Simulation summary

PET-OMat-S (machine-learned potential) gives tetragonal Pd2Ti5 (I4/mmm) a K0 of 117 GPa.
DFT (PBEsol) predicts that tetragonal Ni2FeTi (I4/mmm) (constrained to the TiFePt2 lattice) (remark: doubtful) has a K0 of 69 GPa.
r2SCAN meta-GGA predicts that orthorhombic NbTaGa2O8 (Cmmm) (external pressure of 6 GPa) has a K0 of 250 GPa.
r2SCAN meta-GGA gives tetragonal Ga2NbHf2 (P4/mbm) a K0 of 144 GPa.
DFT (PBEsol) gives cubic In3Ca (Pm-3m) a K0 of 44 GPa.
HSE06 hybrid DFT gives rhombohedral CdRh3La2 (R-3m) a K0 of 101 GPa.
PET-OMAD-S (machine-learned potential) predicts that tetragonal TiLa2N2S2 (I4/mmm) has a K0 of 90 GPa.
DFT (PBEsol) gives orthorhombic Ga4PAsSb2 (Amm2) a K0 of 61 GPa.